Calculations on NbTaLi2O6 (R3) (+1.6% biaxial strain parallel to (0001), zero out-of-plane strain) with DFT (LDA) yield a CBM effective mass of 1.11 m0.
With DFT-PBE, we obtain for TaGe (P63/mmc) (remark: without LO-TO splitting) a highest Γ-point phonon frequency of 292 cm^-1.
With DFT-PBEsol, we obtain for MoBi2O6 (Cmce) a unit-cell parameter a of 5.352 Å, a unit cell dimension b of 16.51 Å, a cell parameter along the c axis of 5.391 Å, a volumetric mass density of 8.505 g/cm3 and an avg. NN distance rNN of 2.050 Å. Experimentally, MoBi2O6 (γ, Pca21) has a density of 8.26 g/cm³ (observed density).
With LDA (VWN), we obtain for RuPdPtCo (Pmmm) a magnetization M of 0.64 Bohr magnetons per atom.